DFT results

Calculations on H_i defect in amorphous In-Ga-Zn oxide, cation ratio In:Ga:Zn = 4:1:1 with HSE06 (relaxed in HSE06) (remark: a learned potential made the glass; not checked against measurements; the RPA puts such levels lower in energy; some of its traps are shallow in r2SCAN, and may ionise in a larger cell) yield a standard deviation over sites of the transition level (+1/-1) of 0.20 eV and a standard deviation over sites of the transition level (+1/-1, after any downhill hop at each charge) of 0.19 eV. Calculations on hydrogen interstitial (H_i) in low-density amorphous InGaZnO4, density 4.75 g/cc with HISS (remark: a learned potential made the glass; not checked against measurements) yield a standard deviation over sites of the transition level (+1/-1, counting only the hydride at -1) of 0.19 eV. With DD-PBE0, we obtain for an O vacancy in amorphous In-Ga-Zn oxide (In:Ga:Zn = 2:1:2) (remark: a learned potential made the glass; not checked against measurements; leaves out sites that trap nothing; some of its traps are shallow in r2SCAN, and may ionise in a larger cell) a standard deviation over sites of the transition level (+2/0) of 0.40 eV, a standard deviation over sites of the transition level (+2/0, after any downhill hop at each charge) of 0.40 eV and a standard deviation over sites of the transition level (+2/0, with both charges kept at one site) of 0.30 eV. With DFT-HSE06, we obtain for an O vacancy in amorphous In-Zn oxide (In:Zn = 5:1) (remark: a learned potential made the glass; not checked against measurements; the RPA puts such levels lower in energy; leaves out sites that trap nothing; some of its traps are shallow in r2SCAN, and may ionise in a larger cell) a standard deviation over sites of the transition level (+2/0) of 0.51 eV, a standard deviation over sites of the transition level (+2/0, after any downhill hop at each charge) of 0.41 eV and a standard deviation over sites of the transition level (+2/0, with both charges kept at one site) of 0.44 eV. With HSE06 (relaxed in HSE06), we obtain for Cl_O in amorphous In-Ga-Zn-O (In:Ga:Zn = 1:3:2) (remark: a learned potential made the glass; not checked against measurements; some of its traps are shallow in r2SCAN, and may ionise in a larger cell) a standard deviation over sites of the transition level (+1/-1) of 0.29 eV. With DFT-HSE06, we obtain for O_i defect in amorphous In-Ga-Zn oxide, cation ratio In:Ga:Zn = 2:1:3 (remark: a learned potential made the glass; not checked against measurements, and a related check on crystals missed) a standard deviation over sites of the transition level (0/-2) of 0.29 eV and a standard deviation over sites of the transition level above valence band (0/-2) of 0.26 eV. Calculations on an O vacancy in amorphous In-Zn oxide (In:Zn = 2:1) with HSE06 (relaxed in HSE06) (remark: a learned potential made the glass; not checked against measurements; the RPA puts such levels lower in energy; leaves out sites that trap nothing; some of its traps are shallow in r2SCAN, and may ionise in a larger cell) yield a standard deviation over sites of the transition level (+2/0) of 0.32 eV and a standard deviation over sites of the transition level (+2/0, with both charges kept at one site) of 0.36 eV. With DFT-HSE06, we obtain for chlorine substituting for oxygen in amorphous indium gallium oxide with In:Ga = 1:1 (remark: a learned potential made the glass; not checked against measurements; some of its traps are shallow in r2SCAN, and may ionise in a larger cell) a standard deviation over sites of the transition level (+1/-1) of 0.36 eV. With DFT-r2SCAN, we obtain for V_O defect in amorphous In-Zn oxide, In/Zn = 1/2 (remark: a learned potential made the glass; not checked against measurements; the RPA puts such levels lower in energy; leaves out sites that trap nothing; some of its traps are shallow in r2SCAN, and may ionise in a larger cell) a standard deviation over sites of the transition level (+2/0) of 0.34 eV, a standard deviation over sites of the transition level (+2/0, after any downhill hop at each charge) of 0.30 eV and a standard deviation over sites of the transition level (+2/0, with both charges kept at one site) of 0.42 eV. With HSE06 (relaxed in HSE06), we obtain for O interstitial in an amorphous In-Ga mixed oxide (In:Ga = 1:2 by moles of metal) (remark: a learned potential made the glass; not checked against measurements, and a related check on crystals missed) a standard deviation over sites of the transition level (0/-2) of 0.19 eV, a standard deviation over sites of the transition level (0/-1) of 0.34 eV, a standard deviation over sites of the transition level (-1/-2) of 0.24 eV, a standard deviation over sites of the transition level above valence band (0/-2) of 0.21 eV, a standard deviation over sites of the transition level above valence band (0/-1) of 0.35 eV and a standard deviation over sites of the transition level above valence band (-1/-2) of 0.28 eV. Calculations on an O vacancy holding one H in amorphous In-Ga oxide (In:Ga = 1:5) with DD-PBE0 (remark: a learned potential made the glass; not checked against measurements; some of its traps are shallow in r2SCAN, and may ionise in a larger cell) yield a standard deviation over sites of the transition level (+1/-1) of 0.28 eV and a standard deviation over sites of the transition level (+1/-1, after any downhill hop at each charge) of 0.30 eV. Calculations on H_i defect in amorphous In-Ga-Zn oxide, cation ratio In:Ga:Zn = 1:2:1 with DFT-HSE06 (remark: a learned potential made the glass; not checked against measurements; the RPA puts such levels lower in energy; some of its traps are shallow in r2SCAN, and may ionise in a larger cell) yield a standard deviation over sites of the transition level (+1/-1) of 0.25 eV and a standard deviation over sites of the transition level (+1/-1, after any downhill hop at each charge) of 0.25 eV. With HISS, we obtain for H_i defect in amorphous In-Ga-Zn oxide, cation ratio In:Ga:Zn = 2:1:1 (remark: a learned potential made the glass; not checked against measurements; some of its traps are shallow in r2SCAN, and may ionise in a larger cell) a standard deviation over sites of the transition level (+1/-1) of 0.30 eV and a standard deviation over sites of the transition level (+1/-1, after any downhill hop at each charge) of 0.29 eV. With DFT-HSE06, we obtain for N on O's site in amorphous In-Ga-Zn oxide (In:Ga:Zn = 2:3:1) (remark: a learned potential made the glass; not checked against measurements, and a related check on crystals missed) a standard deviation over sites of the transition level (+1/-1) of 0.26 eV and a standard deviation over sites of the transition level above valence band (+1/-1) of 0.24 eV. With DD-PBE0, we obtain for Cl on O's site in amorphous Ga2O3 (remark: a learned potential made the glass; not checked against measurements) a standard deviation over sites of the transition level (+1/-1) of 0.18 eV. With DFT-HSE06, we obtain for Cl on O's site in amorphous In-Ga-Zn oxide (In:Ga:Zn = 1:1:2) (remark: a learned potential made the glass; not checked against measurements; some of its traps are shallow in r2SCAN, and may ionise in a larger cell) a standard deviation over sites of the transition level (+1/-1) of 0.45 eV. Calculations on Cl_O in amorphous In-Ga-Zn-O (In:Ga:Zn = 3:2:1) with DFT-HSE06 (remark: a learned potential made the glass; not checked against measurements; some of its traps are shallow in r2SCAN, and may ionise in a larger cell) yield a standard deviation over sites of the transition level (+1/-1) of 0.35 eV. Calculations on Cl_O in amorphous In-Ga-Zn-O (In:Ga:Zn = 2:2:1) with DD-PBE0 (remark: a learned potential made the glass; not checked against measurements; some of its traps are shallow in r2SCAN, and may ionise in a larger cell) yield a standard deviation over sites of the transition level (+1/-1) of 0.24 eV. Calculations on H interstitial in an amorphous Ga-Zn mixed oxide (Ga:Zn = 1:5 by moles of metal) with DD-PBE0 (remark: a learned potential made the glass; not checked against measurements; some of its traps are shallow in r2SCAN, and may ionise in a larger cell) yield a standard deviation over sites of the transition level (+1/-1) of 0.20 eV and a standard deviation over sites of the transition level (+1/-1, after any downhill hop at each charge) of 0.21 eV. With HSE06 (relaxed in HSE06), we obtain for an O vacancy holding two H in amorphous In-Ga-Zn oxide (In:Ga:Zn = 4:2:3) (remark: a learned potential made the glass; not checked against measurements; the RPA puts such levels lower in energy) a standard deviation over sites of the transition level (+2/0) of 0.17 eV and a standard deviation over sites of the transition level (+2/0, after any downhill hop at each charge) of 0.24 eV. With HISS, we obtain for an O vacancy binding two H atoms in amorphous Ga-Zn-O (Ga:Zn = 1:2) (remark: a learned potential made the glass; not checked against measurements) a standard deviation over sites of the transition level (+2/0) of 0.38 eV and a standard deviation over sites of the transition level (+2/0, after any downhill hop at each charge) of 0.37 eV. Calculations on N_O in amorphous In-Ga-Zn-O (In:Ga:Zn = 1:4:1) with DFT-HSE06 (remark: a learned potential made the glass; not checked against measurements, and a related check on crystals missed; a single hole may be bound too weakly) yield a standard deviation over sites of the transition level (+1/0) of 0.39 eV, a standard deviation over sites of the transition level (0/-1) of 0.42 eV, a standard deviation over sites of the transition level above valence band (+1/0) of 0.35 eV and a standard deviation over sites of the transition level above valence band (0/-1) of 0.37 eV. Calculations on O-site vacancy in amorphous quaternary In–Ga–Zn–O, In:Ga:Zn = 1:1:4 with DFT-r2SCAN (remark: a learned potential made the glass; not checked against measurements; the RPA puts such levels lower in energy; some of its traps are shallow in r2SCAN, and may ionise in a larger cell) yield a standard deviation over sites of the transition level (+2/0) of 0.34 eV, a standard deviation over sites of the transition level (+2/0, after any downhill hop at each charge) of 0.31 eV and a standard deviation over sites of the transition level (+2/0, with both charges kept at one site) of 0.22 eV. Calculations on O interstitial in an amorphous In-Ga mixed oxide (In:Ga = 3:1 by moles of metal) with DFT-r2SCAN (remark: a learned potential made the glass; not checked against measurements, and a related check on crystals missed) yield a standard deviation over sites of the transition level (0/-2) of 0.14 eV and a standard deviation over sites of the transition level above valence band (0/-2) of 0.12 eV.